{"compound": "BiZr₃", "space_group": "Cmcm, orthorhombic", "method": "r²SCAN", "calculated electronic band gap [eV]": 0.00, "observed": "BiZr3 (A15, Pm-3n): band gap 0 eV (a metal, no gap)"}